Simulation summary

With DFT (PBE), we obtain for TiTaSi4(010) surface [No. 38] (5.3 Å thick film) a mean density of states in a window of roughly ±0.2 eV centred on EF of 0.627 states/eV per atom.